Formula; Space group; Method; Net magnetic moment [μB per atom]
NaEuMnH6; F-43m; r2SCAN; 0.6
NbTi3Zn2; Cmmm; r2SCAN; 0.0